Calculated properties

Calculations on a neutral Ge-on-Ti antisite in TiVGe2Si2 (F222) (36-atom cell) with r²SCAN+rVV10+SOC yield a density of states within about 0.4 eV of the Fermi level of 0.397 states/eV per atom.
With PET-OMat-S (machine-learned potential), we obtain for CoAgAl2 (P4/mmm) a bulk modulus of 116 GPa.
Calculations on a neutral Te-on-Re antisite (TeRe) in ReSTe (I-4m2, #119) (24-atom cell) with GGA-PBEsol yield a mean outward shift of the defect site's first shell of neighbours of -0.142 Å and a largest shift of a host atom of 0.434 Å.
Calculations on a substitutional Cl impurity at the F site (ClF) in CaCrF4 (I4/mcm, #140) (1 in 16) with PBEsol+U yield a net spin moment of the cell of 16 μB and a largest spin moment on one atom of 3.064 μB.